Computed values

Within PBEsol, Si: the Si(001) surface with 1 Cl and 2 Ge added, structure 57fbac is found to have a relative energy (starting structure = 0) of -1.44 eV.